Simulation summary

Ti8Ta [I4/mmm] by DFT (r2SCAN) → unscreened plasma energy of free electrons 4.98 eV, least unscreened plasma energy over polarisations 4.90 eV, lowest plasmon 17.80 eV, plasmonic quality −ε1/ε2 at 633 nm 0.05, sunlight absorbed by an opaque piece 40 %, daylight through a 10 nm film 26 %
tetragonal intermetallic Zr5Ru4Pt [P4/mmm, #123] by DFT (r2SCAN) → unscreened plasma energy of free electrons 4.42 eV, least unscreened plasma energy over polarisations 4.36 eV, lowest plasmon 11.89 eV, sunlight absorbed by an opaque piece 43 %, daylight through a 10 nm film 26 %, width of hyperbolic range 0.00 eV
SrAu3Ga4 [P4/mmm] by DFT (r2SCAN) → unscreened plasma energy of free electrons 6.10 eV, least unscreened plasma energy over polarisations 4.54 eV, lowest plasmon 12.89 eV, plasmonic quality −ε1/ε2 at 633 nm 0.67, sunlight absorbed by an opaque piece 28 %, daylight through a 10 nm film 25 %
tetragonal intermetallic Y3MgAg4 [P4/mmm, #123] by DFT (r2SCAN) → unscreened plasma energy of free electrons 4.61 eV, lowest plasmon 11.32 eV, plasmonic quality −ε1/ε2 at 633 nm 0.68, sunlight absorbed by an opaque piece 36 %, daylight through a 10 nm film 49 %, width of hyperbolic range 0.00 eV
Heusler Rh2HfAl by DFT (r2SCAN) → unscreened plasma energy of free electrons 4.67 eV, lowest plasmon 16.10 eV, sunlight absorbed by an opaque piece 53 %, daylight through a 10 nm film 38 %, mean interband ε2 from 800 to 2500 nm 13
monoclinic KPb(CO3)2 [C2/c, #15] by DFT (r2SCAN) → unscreened plasma energy of free electrons 2.37 eV, least unscreened plasma energy over polarisations 0.15 eV, lowest plasmon 1.80 eV, interband onset 0.93 eV, width of clear window above plasmon 0.40 eV, sunlight absorbed by an opaque piece 73 %
Hf2Pd3Cu [P4mm] by DFT (r2SCAN) → unscreened plasma energy of free electrons 4.17 eV, least unscreened plasma energy over polarisations 3.45 eV, lowest plasmon 11.35 eV, sunlight absorbed by an opaque piece 51 %, daylight through a 10 nm film 40 %, width of hyperbolic range 0.00 eV
trigonal intermetallic V4Mn2Fe3 [P-3m1, #164] by DFT (r2SCAN) → unscreened plasma energy of free electrons 3.20 eV, least unscreened plasma energy over polarisations 2.75 eV, lowest plasmon 16.03 eV, sunlight absorbed by an opaque piece 42 %, daylight through a 10 nm film 22 %, width of hyperbolic range 0.00 eV
tetragonal intermetallic ZrTi3Mn2 [P4/mmm, #123] by DFT (r2SCAN) → unscreened plasma energy of free electrons 3.50 eV, least unscreened plasma energy over polarisations 2.42 eV, lowest plasmon 9.75 eV, sunlight absorbed by an opaque piece 40 %, daylight through a 10 nm film 19 %, width of hyperbolic range 0.00 eV
tetragonal strontium iridium copper silicide SrIrCuSi2 [I-4m2, #119] by DFT (r2SCAN) → unscreened plasma energy of free electrons 5.07 eV, least unscreened plasma energy over polarisations 4.85 eV, lowest plasmon 15.77 eV, plasmonic quality −ε1/ε2 at 633 nm 0.88, sunlight absorbed by an opaque piece 41 %, daylight through a 10 nm film 55 %
rhombohedral intermetallic Zn3Ga4 [R-3, #148] by DFT (r2SCAN) → unscreened plasma energy of free electrons 8.67 eV, least unscreened plasma energy over polarisations 7.98 eV, lowest plasmon 13.36 eV, plasmonic quality −ε1/ε2 at 633 nm 3.4, sunlight absorbed by an opaque piece 7 %, daylight through a 10 nm film 10 %
tetragonal intermetallic In12Sn3Bi [P4/mmm, #123] by DFT (r2SCAN) → unscreened plasma energy of free electrons 7.92 eV, least unscreened plasma energy over polarisations 6.38 eV, lowest plasmon 11.49 eV, plasmonic quality −ε1/ε2 at 633 nm 1.5, sunlight absorbed by an opaque piece 14 %, daylight through a 10 nm film 13 %
monoclinic Co2GeAs [P21/c, #14] by DFT (r2SCAN) → unscreened plasma energy of free electrons 2.97 eV, least unscreened plasma energy over polarisations 2.23 eV, lowest plasmon 20.69 eV, sunlight absorbed by an opaque piece 49 %, daylight through a 10 nm film 27 %, width of hyperbolic range 0.05 eV
orthorhombic intermetallic Y3In5 [Cmmm, #65] by DFT (r2SCAN) → unscreened plasma energy of free electrons 3.91 eV, least unscreened plasma energy over polarisations 3.82 eV, lowest plasmon 12.31 eV, plasmonic quality −ε1/ε2 at 633 nm 0.14, sunlight absorbed by an opaque piece 37 %, daylight through a 10 nm film 21 %
hexagonal intermetallic La3AuAl3Sn2 [P-62m, #189] by DFT (r2SCAN) → unscreened plasma energy of free electrons 2.89 eV, least unscreened plasma energy over polarisations 2.38 eV, lowest plasmon 13.02 eV, plasmonic quality −ε1/ε2 at 633 nm 0.02, sunlight absorbed by an opaque piece 43 %, daylight through a 10 nm film 20 %
tetragonal intermetallic YRhGaAl4 [P4/mmm, #123] by DFT (r2SCAN) → unscreened plasma energy of free electrons 4.89 eV, least unscreened plasma energy over polarisations 3.72 eV, lowest plasmon 15.72 eV, sunlight absorbed by an opaque piece 44 %, daylight through a 10 nm film 22 %, width of hyperbolic range 0.00 eV